Task: estimate the transition-state theory on HSE06-D3(BJ)//r2SCAN+rVV10 result for the reaction [C2H3O2]* + Mo(CO)6 → [C2H3O2]Mo(CO)5* + CO at a full inhibitor layer of acetic acid (bound by AcOH + NH2* → C2H3O2* + NH3; 4.3 per nm²), less one molecule per cell, on amorphous Si3N4 with 4.3 NH2 and 4.3 NH per nm² (1.16 nm² cell, gas at 10 Pa) (remark: not checked against measurements; its edge-sharing tetrahedra may be unusually reactive; one patch of a glass that a learned potential made; the slab has a lower form; with estimated vibrations).
Answer: log10 of the net turnover frequency in s⁻¹ at 150 °C, neglecting competing reactions -8.0, log10 of the net turnover frequency in s⁻¹ at 250 °C, neglecting competing reactions -6.4 and log10 of the net turnover frequency in s⁻¹ at 350 °C, neglecting competing reactions -5.3

Q: What does transition-state theory on rev-vdW-DF2//r2SCAN+rVV10 give for the reaction HfCp2Me2 → C12H15Hf* + H* (by C-H scission; HfCp2Me2 = bis(cyclopentadienyl)dimethylhafnium) on clean tungsten (110) surface (1.13 nm² supercell, gas pressure 10 Pa) (remark: this method missed its lab check on sticking probabilities; a higher saddle may lie on the way; a lower path may exist; other bonds change too; the adsorbed molecule has a nearly broken bond; with estimated vibrations)?
A: The log10 of the net turnover frequency in s⁻¹ at 150 °C, neglecting competing reactions is -16.1, the log10 of the net turnover frequency in s⁻¹ at 250 °C, neglecting competing reactions is -10.5, the log10 of the net turnover frequency in s⁻¹ at 350 °C, neglecting competing reactions is -6.6 and the log10 of the net turnover frequency in s⁻¹ at 450 °C, neglecting competing reactions is -3.9.